DFT results

We ran HISS on a Sb-on-Hf substitution in ordered Hf0.5Zr0.5O2 (Pc) (total magnetic moment 1 μB for q = -2 and 0 μB for q = -3, metastable configuration at q = -2) (remark: one charge is never the lowest (negative U); the same atoms are lower as another defect; such values missed their lab check) and found that its vertical electron photoionization energy of the defect in charge state -3 is 2.43 eV.